Compound & Space group & System & Method & Result \\
\hline
tetragonal Ba$_{2}$Au$_{4}$Ga$_{3}$Sn & P$\bar{4}$m2, no. 115 & $\mathrm{v_{Ga}}$[0] center (4-fold site), vs. pure elements, 30 atoms/cell & PBEsol & formation energy 0.74 eV \\
tetragonal La$_{2}$PtZn$_{3}$Ga$_{4}$ & P$\bar{4}$m2, no. 115 & $\mathrm{Zn_{i}}$[0] center, supercell size: 30 atoms & r2SCAN & largest shift of a host atom 1.131 Å \\
cubic ordered PuSb$_{0.75}$P$_{0.25}$ & Pm$\bar{3}$m, no. 221 & - & PET-OMat-S (machine-learned potential) & transverse speed of sound in a polycrystal 1.830 km/s; elastic Debye temperature 197.4 K \\
HgBiAs & - & thin film exposing the (11$\bar{2}$0) face, roughly 8 Å in thickness, outermost Hg sites occupied by In & v2-sregTM & work function 3.85 eV \\